Simulation summary

| formula | system | functional | remark | In 1s BE shift (initial state only) vs. mean In BE of the defect-free film [eV] | change in the atom's initial-state In 1s binding energy on introducing the defect [eV] |
|---|---|---|---|---|---|
| amorphous InGaZnO4 of low density (4.75 g/cm³) | In atom (neighbours O at 2.04, 2.09, 2.09 and 2.52 Å; H at 1.75 Å; nearest metal Zn at 3.05 Å; 1.75 Å from the defect) at an O vacancy holding two H (charge 0; as two H on metals; the missing O was bonded to 1 In, 1 Ga and 1 Zn; nearest metals Ga at 2.0 Å, Zn at 2.2 Å, In at 2.2 Å, Ga at 3.0 Å and Zn at 3.7 Å) | r²SCAN | not checked against measurements; a learned potential made the glass; with the core hole its sign may differ | 0.25 | 0.15 |